Compound  Space group  Functional  Remark  ΔEf [eV/atom]  measured
triclinic strontium copper oxide SrCuO4  P-1, #2  SevenNet-0 (machine-learned potential)  -  -1.16  -
orthorhombic Ni2CuSn intermetallic  Pmmm, #47  HSE06  -  -0.11  -
orthorhombic Hf2N2Se  Immm, #71  r2SCAN+D3(BJ)  doubtful: it includes the strain energy of another functional's geometry  -1.88  -
orthorhombic SrSn5 intermetallic  Immm, #71  PET-MAD-S 1.6 (machine-learned potential)  -  -0.24  -
V4GaGe  P4/mmm  HSE06  doubtful: it includes the strain energy of another functional's geometry  -0.35  -
tetragonal NbRuPt2 intermetallic  P4/mmm, #123  MACE-MPA-0 (machine-learned potential)  -  -0.52  -
tetragonal CrPd4Au4 intermetallic  I4/mmm, #139  HSE06  not the ground state; doubtful: it includes the strain energy of another functional's geometry  -0.19  -
orthorhombic Y2Rh2In intermetallic  Immm, #71  SevenNet-l3i5 (machine-learned potential)  -  -0.83  -
orthorhombic niobium vanadium oxide NbVO5  Pnma, #62  r2SCAN+rVV10  -  -2.72  -
α-quartz GeO2  -  MACE-MPA-0 (machine-learned potential)  -  -1.79  formation enthalpy -555 kJ/mol (β, trigonal)
monoclinic Hf5CN4  C2/m, #12  HSE06  doubtful: it includes the strain energy of another functional's geometry  -1.67  -
monoclinic Rh3Pt7 intermetallic  C2/m, #12  SOGGA  doubtful: it includes the strain energy of another functional's geometry  0.00  -
trigonal PdAuNiSn2 intermetallic  P3m1, #156  MACE-MPA-0 (machine-learned potential)  -  -0.29  -
L12 TiAl3  Pm-3m, #221  r2SCAN+rVV10  doubtful: it includes the strain energy of another functional's geometry  -0.42  TiAl3 (I4/mmm): formation enthalpy -34 kcal/mol
monoclinic silver lanthanum gallium oxide Ag3LaGa2O6  C2/m, #12  AM05  doubtful: it includes the strain energy of another functional's geometry  -1.44  -
Bi4Se4ICl3  Pm  r2SCAN  -  -0.70  -